Simulation summary

MgAl2O4 spinel (Fd-3m), Cr on Al's site by DD-RSH-CAM → Cr–O nearest-neighbour bond length for charge -1 2.05 angstrom, off-centre displacement of the Cr atom at charge -1 0.00 angstrom